Ga3ZnIr4La2 in P-4m2, No. 115; r2SCAN; bulk modulus 143 GPa